First-principles data

TASK predicts that PtGeS2Se [C2/m, monoclinic] has a calculated Eg^dir of 1.355 eV.